DFT results

1. PdTe5 (C2/m): PET-MAD-S 1.6 (machine-learned potential) (remark: doubtful: it relaxed to a cell whose proportions differ from the given one's by over 8%) enthalpy of formation -0.1 eV atom⁻¹
2. rhombohedral ZnIn2S4 (R3m): LDA enthalpy of formation -0.7 eV atom⁻¹